First-principles data

SnGe7Te4 (Cm); SCAN+rVV10; average volume per atom 28 Å3/atom
Ti<sub>11</sub>SbAl<sub>4</sub>C<sub>8</sub> (#187), middle impurity pair; hybrid DFT (HSE06) (remark: doubtful: it includes the strain energy of another functional's geometry); pair binding energy (negative = bound) 0.264 eV
alpha-As2Te3 (C2/m), Fe substituting for As (6-fold site), 1 in 12; DD-RSH-CAM; total magnetization of the cell 5 Bohr magnetons; maximum local spin moment 3.994 Bohr magnetons
Ga<sub>6</sub>In<sub>6</sub>PN<sub>9</sub>As<sub>2</sub> (#156), middle impurity pair; r²SCAN+rVV10; pair binding energy (negative = bound) -0.372 eV
SrAs<sub>2</sub>Se<sub>3</sub>S (#1); hybrid DFT (HSE06); theoretical energy gap 1.8 eV
Ba2Zn3Ga4Sn (P-4m2), neutral Ba interstitial, 30-atom cell; DFT (r2SCAN); density of states N(E) averaged over approximately E<sub>F</sub> ± 0.4 eV 0.277 states/eV per atom
SrPtZn (P-62m); DFT-LDA; C<sub>33</sub> 141.3 GPa; C<sub>44</sub> 51.55 GPa; ν<sub>VRH</sub> 0.313; isotropic aggregate V<sub>P</sub> 3.668 km/s; transverse acoustic velocity v<sub>T</sub> in polycrystalline form 1.915 km/s; Debye temperature derived from elastic moduli 233.1 K
Hg<sub>3</sub>S<sub>2</sub>F<sub>2</sub> (#199), neutral interstitial F, supercell size: 28 atoms, reference: pure elements; r²SCAN+rVV10 (remark: doubtful); E<sub>f</sub> -0.2 eV
ordered Ga<sub>0.8</sub>Al<sub>0.2</sub>As<sub>0.2</sub>Sb<sub>0.8</sub> (#8), neutral missing Ga atom (site 2 of 4), supercell size: 30 atoms, reference: pure elements; OFR2 (remark: doubtful: it includes the strain energy of another functional's geometry); E<sub>f</sub> 2.7 eV
ZnSr<sub>2</sub>NAs (#11); N12-SX; theoretical minimum direct energy gap 1.538 eV
Nb6Mo5Pt (Immm); DFT-LDA; density of states N(E) averaged over approximately E<sub>F</sub> ± 0.4 eV 0.620 states/eV per atom
Mn<sub>2</sub>Ca<sub>2</sub>O<sub>2</sub>SSe (#1), neutral missing O atom (site 2 of 2), 32-atom host supercell; DFT (r2SCAN); theoretical width of the largest electronic gap close to E<sub>F</sub> 1.693 eV; theoretical HOMO-LUMO energy gap ΔE<sub>HL</sub> 1.693 eV
BiCdS<sub>2</sub>Cl (010) (#12), t<sub>film</sub> = 7.9 Å; r²SCAN+D3(BJ); E<sub>vac</sub> − E<sub>CBM</sub> 4.0 eV
NbPd2, (110) film, about 9 Å thick; hybrid DFT (HSE06); theoretical energy gap 0.0 eV
Sn<sub>3</sub>Ge<sub>3</sub>Si<sub>8</sub> (#160), H-on-Ge substitution (site 3 of 3), 1 in every 9 substituted; GAM (remark: doubtful: it includes the strain energy of another functional's geometry); energy of substitution 2.3 eV
SnIn<sub>2</sub>Mg<sub>9</sub> (#123); r²SCAN+D3(BJ); density of states N(E) averaged over approximately E<sub>F</sub> ± 0.4 eV 0.352 states/eV per atom
NiPS (Pca21); DFT (r2SCAN); length of lattice vector a 5.524 Å; lattice constant b 5.566 Å; unit-cell edge length c 5.502 Å
GaAgP<sub>2</sub>Se<sub>5</sub>S (#1); HSE06+D3; theoretical energy gap 1.6 eV
Ir<sub>9</sub>Ti<sub>2</sub>Sc (#123); hybrid DFT (HSE06); bulk modulus 310 GPa
Ni<sub>6</sub>PdPt<sub>2</sub> (100) (#136), t<sub>film</sub> = 15.3 Å; DFT (r2SCAN); vacuum work function 4.6 eV
Sr2TiCrO6 (Fm-3m), S substituting for O, 1 in 24; hybrid DFT (HSE06); total magnetization of the cell 8 Bohr magnetons; maximum local spin moment 1.782 Bohr magnetons
Ga6P2AsSb3 (P3m1), Ge substituting for Sb (site 2 of 3), 1 in 9; DFT-LDA (remark: doubtful: it includes the strain energy of another functional's geometry); energy of substitution 0.2 eV
PdLaGeP (#129); DFT (r2SCAN); average volume per atom 21 Å3/atom
Au<sub>2</sub>In<sub>3</sub>SbP<sub>4</sub> (#8); MACE-MPA-0 (machine-learned potential); ΔE<sub>f</sub> 0.1 eV per atom